Y3DyLi4S8 in #166; r2SCAN; cell volume per atom: 20 Å^3/atom
Pd13Ge2 in #2; r2SCAN; C44: 69.7 GPa; C55: 46.4 GPa; C66: 43.0 GPa; C14: 0.8 GPa; C15: 36.2 GPa; C16: -19.6 GPa
CdAg5Ba in #119; r2SCAN; worst-axis resistivity scaling figure of merit ρ0 × λ: 20.1 ×10⁻¹⁶ Ω m²
MgSrK2Cl6 in #14; r2SCAN+rVV10; electron effective mass along b: 0.40 m_0; conduction-band effective mass 3° off the bc-plane normal: 0.41 m_0; effective electron mass at 3° to the c direction: 0.42 m_0
SnAuPdLa in #164; r2SCAN; K0: 87 GPa
NdSr2SbO6 in #14; r2SCAN; shear elastic modulus: 67.2 GPa; elastic modulus (E): 173 GPa; lateral contraction ratio ν: 0.29; ρ: 6.03 g/cm^3; bulk modulus of elasticity: 136 GPa; A^U: 0.31; vs experiment: NdSr2SbO6 (tetragonal): density = 6.13 g/cm³
CrSc3Na3Te8 in #166; r2SCAN+rVV10; average QTAIM charge of Na: 0.85 e; average QTAIM charge of Sc: 1.69 e; average QTAIM charge of Cr: 1.05 e; average QTAIM charge of Te: -1.08 e
MoIn2Ra3O9 in #164; r2SCAN; Vzz(In): 2.49 ×10²¹ V/m²; EFG asymmetry parameter η at the In site: 0.00; In quadrupolar coupling constant CQ (absolute value): 46.5 MHz; highest nuclear quadrupole resonance frequency of indium: 7.74 MHz; Vzz(Mo): 2.03 ×10²¹ V/m²; EFG asymmetry parameter η at the Mo site: 0.00
KMnS2O8 in #2; r2SCAN+U; hull distance: 0.0 meV per atom; ρ: 2.90 g/cm^3
Ni2V3N in #213; r2SCAN; plasma frequency: 1.74 eV; RMS Fermi velocity: 1.15 ×10⁵ m/s; ρ·λ: 20.2 ×10⁻¹⁶ Ω m²
Ag6ZrMg5 in #71; r2SCAN; worst-axis resistivity scaling figure of merit ρ0 × λ: 26.5 ×10⁻¹⁶ Ω m²
Re2SrBa3N6 in #164; r2SCAN + spin-orbit coupling; r²SCAN energy gap with spin-orbit interaction: 2.33 eV
Sc6ZnS4 in #63; r2SCAN; formation enthalpy: -1.6 eV/atom
CsAuI2 in C2/m; r2SCAN+rVV10; Vzz(Cs): 5.08 ×10²¹ V/m²; EFG asymmetry parameter η at the Cs site: 0.46; Cs quadrupolar coupling constant CQ (absolute value): 0.421 MHz; highest nuclear quadrupole resonance frequency of cesium: 0.088 MHz; Vzz(I): 51.8 ×10²¹ V/m²; EFG asymmetry parameter η at the I site: 0.06
Pu2NpF11 in #72; r2SCAN+U; Pu–F nearest-neighbor distance: 2.21 Å; Np–F nearest-neighbor distance: 2.28 Å
SnMnCuSe4 in #74; r2SCAN; plasma frequency: 1.88 eV; RMS Fermi velocity: 3.26 ×10⁵ m/s; ρ·λ: 47.7 ×10⁻¹⁶ Ω m²; minimum plasma frequency: 1.73 eV; Drude plasma energy (maximum over directions): 2.08 eV; resistivity scaling figure of merit ρλ for the best axis: 38.3 ×10⁻¹⁶ Ω m²
CsPu(SO4)2 in R-3; r2SCAN+U; mean Cs Bader volume: 36.7 Å3; mean Pu Bader volume: 19.2 Å3; mean S Bader volume: 3.6 Å3; mean O Bader volume: 17.4 Å3
C17H14O6 in #2; r2SCAN+rVV10; mean C Bader volume: 9.3 Å3; mean H Bader volume: 5.6 Å3; mean O Bader volume: 15.0 Å3
Yb2Ba3O5Cl2 in #139; r2SCAN; hull distance: 0.0 meV per atom; E_coh: 5.42 eV/atom; ρ: 6.39 g/cm^3; formation energy with SOC: -3.195 eV/atom
Pt3LaSi in #99; r2SCAN; interband ε2 at 0.5 eV: 29; interband ε2 at 0.75 eV: 36; interband ε2 at 1 eV: 36; interband ε2 at 1.25 eV: 31; interband ε2 at 1.5 eV: 35; interband ε2 at 2 eV: 16
TaYEu2O6 in #14; r2SCAN; electron effective mass along b: 0.90 m_0; electron effective mass at 8° from [10−1]: 1.2 m_0; electron effective mass at 27° from [101]: 1.5 m_0
Ba4CdRe2O12 in R3m; r2SCAN; hull distance: 0.0 meV per atom; E_coh: 5.50 eV/atom; ρ: 7.08 g/cm^3; formation energy with SOC: -2.420 eV/atom
Hf2Pd6Au in C2/m; r2SCAN; calculated SOC-corrected band gap: 0.00 eV
C9H20LiN3O2S in #2; r2SCAN+rVV10; C11: 12.4 GPa; C12: 8.9 GPa; C13: 7.0 GPa; C22: 17.9 GPa; C23: 6.3 GPa; C33: 15.3 GPa